DFT results

rev-vdW-DF2 run on Sc2Ge2Te5 (P-3m1), -2.4% biaxial strain in the (0001) plane finished: lattice parameter along the a axis = 4.069 angstrom, unit-cell parameter c = 17.35 angstrom, ρ = 5.829 g/cm^3, mean nearest-neighbour distance = 2.894 angstrom, shortest Sc nearest-neighbour distance = 2.825 angstrom, longest Sc–neighbour distance in the first coordination sphere = 3.039 angstrom